When a C atom (in C6H17HfN2; bonded to 2 H, N and C; one of 2 alike) of the adsorbed product of the step O-Hf(NEtMe)3* + H2 → O-HfH(NEtMe)2* + HNEtMe (earlier: Hf(NEtMe)4 binds at O-H and loses NEtMe as HNEtMe) on α-cristobalite SiO₂(101) slab with single (Q3) silanols at a coverage of 4.9 nm⁻² (surface coverage 0.61 nm⁻²) is calculated with PBEsol ΔSCF on r2SCAN+rVV10 geometries (remark: its lab check passed, but had no case like this; the product may have lower forms), the C 1s BE (vs. E_vac of the adsorbate-free surface, one-point calibration to experiment) is 290.61 eV.